BaAgCuSi (R3m) by MS-B86bl => density of states within about 0.2 eV of the Fermi energy 0.398 states/eV per atom, average Fermi velocity 6.204 10⁵ m/s
Zr2SSeTe2 (P3m1), +1% uniaxial strain along [11-20], other dimensions held by r2SCAN+D3(BJ) => density of states within about 0.2 eV of the Fermi energy 0.108 states/eV per atom, strain energy Es 0.714 meV per atom, stress along the uniaxial loading direction (positive for tension) 0.901 GPa
TaWMo4 (Cmmm), biaxially strained by -3% in the (010) plane by GGA-PBEsol => density of states within about 0.2 eV of the Fermi energy 0.477 states/eV per atom, strain energy Es 50.49 meV per atom, average of the two in-plane principal stresses (tension taken as positive) -17.53 GPa
Hf3TaC2N2 (P4/mmm) by r2SCAN+SOC => density of states within about 0.2 eV of the Fermi energy 0.274 states/eV per atom
Zn2LaPtGa (I4mm) by GGA-PBEsol => density of states within about 0.2 eV of the Fermi energy 0.626 states/eV per atom, direction-averaged Drude plasma frequency 5.186 eV, Drude plasma frequency for light polarized in the basal plane 5.269 eV, unscreened plasma frequency along c 5.016 eV, orientation-averaged ρλ product 10.81 10⁻¹⁶ Ω m², basal-plane ρλ 10.14 10⁻¹⁶ Ω m²
rock salt CdO, -1.6% uniaxial deformation along [001] by GGA-PBEsol => density of states within about 0.2 eV of the Fermi energy 0.188 states/eV per atom, average Fermi velocity 2.303 10⁵ m/s, strain energy Es 1.500 meV per atom, stress along the uniaxial loading direction (positive for tension) -2.362 GPa
VB4 (Immm) by MS-PBEl => density of states within about 0.2 eV of the Fermi energy 0.322 states/eV per atom
WP2 (C2/m), -3% uniaxial strain along [100] by revTPSS => density of states within about 0.2 eV of the Fermi energy 0.278 states/eV per atom
Ni2CuGa3 (P-3m1), constrained to the Ni2CuAl3 lattice by SCAN => density of states within about 0.2 eV of the Fermi energy 0.277 states/eV per atom
Mg2Pt4Pd2B (I4/mmm) by vdW-DF2 => density of states within about 0.2 eV of the Fermi energy 0.488 states/eV per atom
ZrFeRhGa (F-43m), biaxially strained by +0.75% in the (001) plane by BLYP => density of states within about 0.2 eV of the Fermi energy 0.213 states/eV per atom, average Fermi velocity 2.539 10⁵ m/s, strain energy Es 1.277 meV per atom, average of the two in-plane principal stresses (tension taken as positive) 1.927 GPa
LaYRhPd (Amm2), constrained to the LaYRhNi lattice by HISS => density of states within about 0.2 eV of the Fermi energy 0.507 states/eV per atom, average Fermi velocity 5.156 10⁵ m/s
Sr2CoRuFe2Si4 (C222) by HSE06 => density of states within about 0.2 eV of the Fermi energy 0.337 states/eV per atom
BaLa2O3 (P-3m1) by LDA => density of states within about 0.2 eV of the Fermi energy 0.368 states/eV per atom
Mo4RhPt3 (Amm2) by vdW-DF-cx => density of states within about 0.2 eV of the Fermi energy 0.632 states/eV per atom
4H-Ag (P6_3/mmc), biaxially strained by -2% in the (0001) plane by MN12-SX => density of states within about 0.2 eV of the Fermi energy 0.240 states/eV per atom, average Fermi velocity 15.75 10⁵ m/s
WTi4C5 (P-6m2) by mBEEF => density of states within about 0.2 eV of the Fermi energy 0.391 states/eV per atom
BaGa2 (Fd-3m) by HSE06 => density of states within about 0.2 eV of the Fermi energy 0.405 states/eV per atom
TaSb2 (I4/mmm), constrained to the HfSb2 lattice by LAK => density of states within about 0.2 eV of the Fermi energy 0.541 states/eV per atom
SrCa3Zn2 (P4mm) by r²SCAN => density of states within about 0.2 eV of the Fermi energy 0.779 states/eV per atom, VRH shear modulus G 15.81 GPa, E_VRH 38.90 GPa, elastic stiffness coefficient c11 48.99 GPa, elastic stiffness coefficient c12 9.74 GPa, elastic stiffness coefficient c13 16.12 GPa
LaPt2Au (P4/mmm) by LDA => density of states within about 0.2 eV of the Fermi energy 0.348 states/eV per atom, average Fermi velocity 3.644 10⁵ m/s
Ta2Ti3Ir (R-3m) by HISS => density of states within about 0.2 eV of the Fermi energy 0.516 states/eV per atom
Ca2Pd3Au (R-3m) by GGA-PBEsol => density of states within about 0.2 eV of the Fermi energy 0.464 states/eV per atom, VRH shear modulus G 44.43 GPa, E_VRH 117.2 GPa, elastic stiffness coefficient c11 169.0 GPa, elastic stiffness coefficient c12 72.25 GPa, elastic stiffness coefficient c13 74.36 GPa
Mg3YAu4 (P4/mmm), constrained to the Mg3YPd4 lattice by r²SCAN => density of states within about 0.2 eV of the Fermi energy 0.376 states/eV per atom
CaMg2Pt2 (I4/mmm) by vdW-DF2 => density of states within about 0.2 eV of the Fermi energy 0.365 states/eV per atom
RuRh4Al5 (P4/mmm) by PBEsol+SOC => density of states within about 0.2 eV of the Fermi energy 0.237 states/eV per atom
In2NAs (Pmc2_1) by r²SCAN => density of states within about 0.2 eV of the Fermi energy 0.045 states/eV per atom
Ba2VO4 (I4/mmm), +3% biaxial strain in (100), no Poisson relaxation by vdW-DF2 => density of states within about 0.2 eV of the Fermi energy 0.429 states/eV per atom, spin polarisation near the Fermi level 97.62 %, maximum local spin moment 0.923 μB
hexagonal diamond Sn (P6_3/mmc), biaxially strained by -0.5% in the (0001) plane by vdW-DF2 => density of states within about 0.2 eV of the Fermi energy 0.114 states/eV per atom, strain energy Es 0.429 meV per atom, average of the two in-plane principal stresses (tension taken as positive) -0.348 GPa
VMoPd (P4/nmm) by SCAN => density of states within about 0.2 eV of the Fermi energy 0.850 states/eV per atom
ZrZnGa2 (P4/mmm) by r²SCAN => density of states within about 0.2 eV of the Fermi energy 0.235 states/eV per atom, average Fermi velocity 9.133 10⁵ m/s
Y2ScCu (P4mm) by HSEsol => density of states within about 0.2 eV of the Fermi energy 0.947 states/eV per atom, average Fermi velocity 2.938 10⁵ m/s